Computed values

compound	symmetry	functional	intrinsic resistivity at 300 K [micro-ohm cm]
intermetallic La₂RhIn₈	P4/mmm, No. 123	r2SCAN meta-GGA	21.0